DFT results

compound	space group	case	theory	remark	result
N on O's site in amorphous In-Ga oxide (In:Ga = 2:1)	-	at an O site originally bonded to Ga at 1.83 Å, In at 2.03 Å, In at 2.11 Å	DD-PBE0	a learned potential made the glass; not checked against measurements, and a related check on crystals missed; a single hole may be bound too weakly; one site in one model	donor ionization energy (0/+) 0.85 eV; (-/0) CTL below the CBM 0.74 eV; (0/+) CTL above the VBM 2.46 eV; acceptor ionization energy (-/0) 2.57 eV
amorphous InGaZnO4 (a-InGaZnO4)	-	Zn atom (bonded to 5 O at 1.99 to 2.20 Å), defect-free, quenched sample 6	LAK on r2SCAN geometries	such values missed their lab check; a learned potential made the glass	⁶⁷Zn quadrupole coupling constant (C_Q) 13.4 MHz
orthorhombic Pca2_1 Hf0.5Zr0.5O2 with Y and Gd on 3.12% and 3.12% of the cation sites and compensating V_O on 1.56% of the O sites	-	stress-free, one quasi-random Hf15Zr15YGdO63 cell, uniform polarization reversal through the tetragonal structure	r2SCAN+rVV10	4f levels left out	volume per cation site at the transition state 33.88 Å^3; theoretical E_gap (at the transition state) 4.15 eV
Si(001)-(2×1)-H surface, one As atom located just below the surface reaction site	-	reaction H* + H* → H2(g) (recombinative desorption) at the two atoms of one dimer (Si-H and Si-H), 2.36 nm² cell	transition-state theory on HSE06-D3(BJ)//r2SCAN+rVV10	r2SCAN+rVV10 missed its lab check on barriers; its electronic state is in doubt	log10 of k in 1/s for the activated step at a temperature of 400 °C -2.5; log10 of k in 1/s for the activated step at a temperature of 600 °C 1.3; log10 of k in 1/s for the activated step at a temperature of 800 °C 3.7; log10 of k in 1/s for the activated step at a temperature of 1000 °C 5.3
coherent interface of Cu(111) with Ru(0001)	-	matched at 1:1 surface cells, rotated by 0°, Ru strained by -6.5% and -6.5%	PBEsol	not checked against measurements; an idealized interface; the partner is strained, as a thick film wouldn't be; a lower structure may exist; the partner has distorted	cleavage work within the copper, leaving the interfacial copper layer attached 3.13 J/m2
beta-molybdenum disilicide	P6222	B(i)	HSE06	a lower state may be missing; a charge may not be stable; a further charge may be stable; this method missed its lab check	lowest stable defect charge state -1 e
clean β-Si3N4(0001) surface	-	reacted CH4 (split into CH3 (on Si) and H (on N)), coverage 0.67 per nm²	r2SCAN on r2SCAN+rVV10 geometries	the surface is metastable, as it has a lower form; other products may be lower	adsorbate-induced VL shift vs. the surface before adsorption -0.23 eV
dissociative electron attachment to gas-phase IrI producing Ir⁻ and I	-	-	ωB97M-V//ωB97X-D3(BJ)	not checked against measurements	thermochemical onset at 0 K 1.18 eV
hydrogen-occupied oxygen vacancy (one H) in a-In-Ga-Zn-O, metal atomic ratio In:Ga:Zn = 2:1:1	-	charge 0, with H bonded to Ga at 1.57 Å, Ga at 1.99 Å, and 2.46 Å from the nearest O	r2SCAN	a learned potential made the glass	q_Bader(H) -0.44 e
bare W(110)	-	reaction [S]* + MoF6 → F* + [S]MoF5* at a full inhibitor layer of butanethiol (bound by BuSH → C4H9* + S* + ½ H2; 2.7 per nm²), 1.48 nm² cell	r2SCAN+rVV10	not checked against measurements; from a constrained structure, not a true saddle	saddle-point energy relative to the isolated reactants -0.96 eV; activation barrier from the adsorbed state 1.33 eV
α-quartz SiO2(0001) surface at a geminal hydroxyl coverage of 9.7 nm⁻²	-	Al atom (bonded to 3 C, and to O of the surface) of intact adsorbed AlMe3, coverage 0.70 per nm²	PBEsol ΔSCF on r2SCAN+rVV10 geometries	not checked against measurements	Al 2p3/2 BE shift from Al bound to 3 C in gas-phase TMA -1.51 eV
free-standing (110)-cut membrane of rutile-structured GeO2 (P42/mnm) comprising 6 cationic layers	-	bare	r2SCAN+rVV10	not checked against measurements	average bond length in cation layer 1 from the surface (averaged over both surfaces) 1.871 Å; average bond length in cation layer 2 from the surface (averaged over both surfaces) 1.887 Å; average bond length in cation layer 3 from the surface (averaged over both surfaces) 1.887 Å
wurtzite AlN alloyed with Ca and Ti at 8.33% and 8.33% of the cation sites, respectively	-	(0001) film at 0% biaxial strain, one quasi-random Al40Ca4Ti4N48 cell	LDA	not checked against measurements	open-circuit LA velocity along c, v_L^D 9.67 km s⁻¹
amorphous In-Ga-Zn oxide (In:Ga:Zn = 1:3:2)	-	In atom (bonded to 5 O at 2.08 to 2.24 Å), defect-free, quenched sample 2	LAK on r2SCAN geometries	such values missed their lab check, which had only other elements; a learned potential made the glass	¹¹⁵In quadrupolar coupling constant C_Q 328 MHz
MoO2Br2 adsorbed on Mo(110) precovered with 3.6 C2H5 per nm²	-	1.12 nm² cell	rev-vdW-DF2	the layer rearranges into a higher form than its reference, and a lower one may exist	adsorbate net charge from Bader charge analysis -2.15 e; adsorption-induced work function change 0.74 eV; ω_max of the adsorbate (harmonic) 552 cm-1
bare W(110) versus amorphous HfO2 with 6.7 OH per nm²	-	initial uptake of tetrakis(dimethylamido)hafnium after the inhibitor C6H6 (100 Pa; a full layer wherever it stays), precursor at 10 Pa	transition-state theory on optB88-vdW//r2SCAN+rVV10 (no better than guessing on published processes)	r2SCAN+rVV10 missed its lab check on sticking probabilities; first steps on ideal surfaces, not a film's selectivity; one patch of a glass that a learned potential made; this approach missed its lab check on selectivity; uptake on W(110) is rough	orders of magnitude by which uptake on W(110) is faster than on HfO2 at 150 °C -15.2; orders of magnitude by which uptake on W(110) is faster than on HfO2 at 250 °C -14.3; orders of magnitude by which uptake on W(110) is faster than on HfO2 at 350 °C -13.7